First-principles data

crystal	system	functional	remark	binding energy of H relative to a free H atom (positive if bound), charge state 0 before and after binding [eV]	binding energy with respect to free atomic hydrogen (positive when bound) for E_F at the valence band edge of 4H-SiC [eV]	E_bind(H) (isolated-atom reference, exothermic positive, E_F at midgap of 4H-SiC) [eV]	hydrogen binding energy referenced to the isolated atom in the n-type limit (Fermi energy at the CBM of 4H-SiC, positive if favorable) [eV]
•C≡Si3 center with H added close to the SiO2/4H-SiC{0001} interface of model 4	interface 2 (SiO2 on the carbon face, (000-1), of 4H-SiC), 0.9 Å into the 4H-SiC	r2SCAN meta-GGA	one site in one model; a lower structure may be missing; the same calculation in HSE06 missed its lab check	4.35	4.35	4.35	3.12